Q: What does HSE06 (partly with r²SCAN force constants) + T-matrix and Boltzmann transport give for Mo incorporated on the Ga sublattice in monoclinic Ga$_2$O$_3$ (Ga tetrahedral site, +1 charge state, 2 unpaired electrons, phonon–carrier scattering omitted, 1e20 defects cm⁻³) (remark: the same calculation in r2SCAN missed its lab check on dopants that give free carriers; the defect's scattering is probably a little low; leaves out scattering by the defect's spin or reorientation)?
A: The mean phonon-defect scattering rate (1.5 THz) is 65 ns⁻¹, the mean phonon-defect scattering rate (2 THz) is 160 ns⁻¹, the mean phonon-defect scattering rate (3 THz) is 69 ns⁻¹, the mean phonon-defect scattering rate (4 THz) is 59 ns⁻¹ and the mean phonon-defect scattering rate (6 THz) is 52 ns⁻¹.